tetragonal Al1 In1 La1 Sr1 in P4mm
functional: SCAN+rVV10
average DOS within approximately ±0.2 eV of the Fermi level: 0.552 states/eV per atom

rhombohedral Hg6 Mg1 Te7 in R3m
functional: DFT (r2SCAN)
lowest Γ-point phonon frequency excluding acoustic modes (imaginary reported as negative): 13.04 cm^-1

orthorhombic Cs1 K1 Si1 Te4 Zn1 in I222
functional: DFT-PBEsol
calculated E_gap: 0.9 eV

TeO2 in Fdd2, at 15 GPa
functional: hybrid DFT (HSE06)
length of lattice vector a: 7.381 Å
unit-cell parameter c: 4.041 Å
density: 6.977 g/cm^3
average nearest-neighbor distance: 1.882 Å
shortest O–neighbor distance in the first coordination shell: 1.882 Å
longest O–X distance (X = first-shell neighbor): 2.075 Å
lab value: TeO2 (tetragonal, P41212) at ambient pressure: density = 5.99 g/cm³ (298 K, X-ray density)

BaMg2Sb2 in I4/mmm
functional: DFT-PBEsol
calculated direct gap Eg,dir: 0.444 eV

rhombohedral Mo2 S1 Se2 Te1 in R3m, +1.2% (0001) biaxial strain
functional: HSE06+D3(BJ)
calculated direct gap Eg,dir: 0.872 eV

tetragonal Na1 O2 Sc1 in I-42d
functional: HISS
calculated direct gap Eg,dir: 6.324 eV

orthorhombic Ca2 Cd1 S1 Te2 in Immm
functional: BEEF-vdW
orientationally averaged effective hole mass (harmonic average): 0.509 m0
Voigt–Reuss–Hill shear modulus: 22.30 GPa
Young's modulus (Voigt–Reuss–Hill average): 56.43 GPa
Poisson's ratio (Hill): 0.265
longitudinal sound velocity vl (polycrystalline): 3.937 km/s

DyCoSi in P4/nmm
functional: hybrid DFT (HSE06)
average DOS within approximately ±0.2 eV of the Fermi level: 0.270 states/eV per atom
spin polarization around the Fermi energy: 26.21 %
maximum site-projected spin moment: 5.116 μ_B

NbRhCu4 in F-43m, at 3 GPa
functional: HSE12
calculated E_gap: 0.0 eV

hexagonal Au1 Ca2 P2 Pt1 in P-6m2, +3% (001) biaxial strain
functional: DFT (r2SCAN)
remark: without LO-TO splitting
maximum zone-center phonon frequency (no LO-TO splitting): 301 cm^-1

orthorhombic Au3 Cu5 in Cmmm
functional: MS1
average DOS within approximately ±0.4 eV of the Fermi level: 0.274 states/eV per atom